Simulation summary

| Crystal | System | Method | Remark | Optical permittivity perpendicular to c | Optical permittivity along c |
|---|---|---|---|---|---|
| GaN (wurtzite), Zn content 16.7% and Si content 16.7% of cation sites | (0001) film, equibiaxial strain +2%, one SQS realization, cell contents Ga32Zn8Si8N48 | DFT-r2SCAN | the same calculation in r2SCAN+rVV10 missed its lab check | 5.44 | 5.48 |
| GaN (wurtzite, compensated vacancies, cation sites 2.08% vacant, N sites 2.08% vacant) | Ga47N47 cell at its equilibrium lattice parameters | DFT-HSE06 | the same calculation in r2SCAN+rVV10 missed its lab check | 5.13 | 5.22 |
| AlN (wurtzite), Ca content 4.17% and Sn content 4.17% of cation sites | stress-free, Al44Ca2Sn2N48 SQS supercell, one configuration | DFT-r2SCAN | the same calculation in r2SCAN+rVV10 missed its lab check | 4.35 | 4.54 |
| scandium-doped wurtzite AlN (33.3% of cation sites) | (0001) film, equibiaxial strain -2%, one SQS realization, cell contents Al32Sc16N48 | DFT-PBEsol | the same calculation in r2SCAN+rVV10 missed its lab check | 5.38 | 5.64 |
| AlN (wurtzite), Zn content 8.33% and Ti content 8.33% of cation sites | (0001) film, equibiaxial strain +2%, one SQS realization, cell contents Al40Zn4Ti4N48 | r2SCAN+rVV10 | this method missed its lab check | 4.76 | 5.13 |
| ZnO (wurtzite), Li content 25% and B content 25% of cation sites | stress-free, Zn24Li12B12O48 SQS supercell, one configuration | DFT-r2SCAN | the same calculation in r2SCAN+rVV10 missed its lab check | 3.33 | 3.36 |
| GaN (wurtzite), Li content 8.33% and Si content 16.7% of cation sites | stress-free, Ga36Si8Li4N48 SQS supercell, one configuration | DFT-r2SCAN | the same calculation in r2SCAN+rVV10 missed its lab check | 5.10 | 5.24 |
| w-ZnO containing uncompensated V_O at 6.25% of the O sites | Zn48O45 cell at its equilibrium lattice parameters | r2SCAN+rVV10 | this method missed its lab check | 4.56 | 4.65 |